Compound; Symmetry; Case; Theory; Remark; Result; lab value
BaCuBiS3; P21/m; +1.5% uniaxial strain along [010]; DFT (r2SCAN); -; "longest distance from S to its first shell of neighbours 3.211 Å; mean transverse strain -0.433 %"; -
Cu2In2Te3S; C2; -; TASK; -; theoretical band gap 0.8 eV; -
MgV3N; Pm-3m; -; MS0; -; "density of states within about 0.2 eV of the Fermi level 0.784 states/eV per atom; spin polarisation near the Fermi level 10.60 %; largest spin moment on one atom 0.918 μB"; -
VRh3; Pm-3m; -1.6% biaxial strain in the (001) plane; DFT (LDA); -; mean Fermi velocity 4.810 10⁵ m/s; -
wurtzite InSb; P63mc; -1.2% uniaxial strain along [0001]; HSE12s; -; theoretical band gap 0.5 eV; unstrained InSb (sphalerite, F-43m): band gap 0.17 eV (300 K, direct)
C6H10Cl4N4Pt; P-1; at 1.5 GPa; optB88-vdW; doubtful; hole mass (harmonic mean over directions) 4.223 m_e; -
Ta2NbB6; R-3m; -; WC; -; density of states within about 0.2 eV of the Fermi level 0.332 states/eV per atom; -
Rh8Ag; I4/mmm; -; DFT (LDA); doubtful: it includes the strain energy of another functional's geometry; energy of formation 0.3 eV/atom; -